| crystal | symmetry | method | shortest Ce–N bond length [angstrom] | shortest Ce–I bond length [angstrom] |
|---|---|---|---|---|
| CeNI | No. 129 | r²SCAN+rVV10 | 2.28 | 3.42 |